r²SCAN+rVV10 run on individual Rh atom on a free-standing 1H-MoSe₂ membrane with a hole of one Mo atom and the six Se atoms bonded to it, at the site of strongest binding finished: out-of-plane distance from the center plane of the sheet = 0.17 Å, Bader partial charge of rhodium = -0.41 e, m_Hirshfeld(Rh) = 0.05 μB, total magnetization = 1 μB, distance of closest approach between Rh and Mo atoms = 2.35 Å, distance of closest approach between Rh and Se atoms = 2.38 Å
r²SCAN+rVV10 run on free-standing monolayer 1H-MoS₂ at 6% biaxial tension with two S vacancies, one in each face and as close as possible, plus one adsorbed Pt atom, at its adsorption site (remark: this method missed its lab check) finished: out-of-plane distance from the center plane of the sheet = 0.47 Å
r²SCAN+rVV10 run on one He atom on free-standing graphene with a divacancy, at the maximum of the minimum-energy path through the sheet finished: vertical distance from the central plane of the sheet = 0.00 Å, lateral dist. to defect center = 0.00 Å, AIM atomic charge q(He) = -0.05 e, minimum He(guest)–C(sheet) distance = 1.85 Å, average in-plane displacement of the opening's nearest atoms away from the guest = 0.03 Å, greatest distance by which a membrane atom is displaced = 0.09 Å
r²SCAN+rVV10 run on single Cu adatom on a free-standing pristine InSe monolayer, at the site of strongest binding finished: out-of-plane distance from the center plane of the sheet = 0.42 Å, Bader partial charge of copper = -0.17 e, m_Hirshfeld(Cu) = 0.08 μB, total magnetization = 1 μB, distance of closest approach between Cu and Se atoms = 2.50 Å, distance of closest approach between Cu and In atoms = 2.69 Å
r²SCAN+rVV10 run on one Ni adatom on unsupported graphene with one missing C atom, under 2% biaxial tension, at the first-order saddle point of the penetration path finished: out-of-plane distance from the center plane of the sheet = 0.00 Å, Bader partial charge of nickel = 0.55 e, m_Hirshfeld(Ni) = 0.00 μB, total magnetization = 0 μB, distance of closest approach between Ni and C atoms = 1.72 Å, E_def of the sheet = 0.85 eV
r²SCAN+rVV10 run on one Ag atom on free-standing single-layer 1H-MoS₂ with 3 vacant S columns around one ring, at its adsorption site (remark: this method missed its lab check) finished: out-of-plane distance from the center plane of the sheet = 2.10 Å
r²SCAN+rVV10 run on single Au adatom on freestanding graphene with a divacancy passivated by 4 H atoms, one per edge atom, at its adsorption site (remark: this method missed its lab check) finished: out-of-plane distance from the center plane of the sheet = 2.50 Å
rev-vdW-DF2 run on lone Au atom on a substrate-free pristine 1H-TaS₂ single layer, at its adsorption site (remark: the same calculation in r2SCAN+rVV10 missed its lab check) finished: out-of-plane distance from the center plane of the sheet = 2.94 Å
r²SCAN+rVV10 run on single Mn adatom on a free-standing h-BN monolayer containing a divacancy, at its adsorption site (remark: this method missed its lab check) finished: out-of-plane distance from the center plane of the sheet = 0.47 Å
r²SCAN+rVV10 run on single Ca adatom on a free-standing pristine InSe monolayer, at its adsorption site (remark: this method missed its lab check) finished: out-of-plane distance from the center plane of the sheet = 4.22 Å
r²SCAN+rVV10 run on one rhenium atom on free-standing graphene with a double vacancy whose 4 edge atoms are replaced by nitrogen, at the first-order saddle point of the penetration path finished: out-of-plane distance from the center plane of the sheet = 0.00 Å, Bader partial charge of rhenium = 1.60 e, m_Hirshfeld(Re) = 2.62 μB, total magnetization = 3 μB, distance of closest approach between Re and N atoms = 1.96 Å, E_def of the sheet = 1.05 eV
r²SCAN+rVV10 run on single Co atom on a freestanding 1L graphene sheet with no defects, at the first-order saddle point of the penetration path finished: out-of-plane distance from the center plane of the sheet = 0.38 Å, Bader partial charge of cobalt = 0.85 e, m_Hirshfeld(Co) = 0.43 μB, total magnetization = 1 μB, distance of closest approach between Co and C atoms = 1.82 Å, E_def of the sheet = 13.40 eV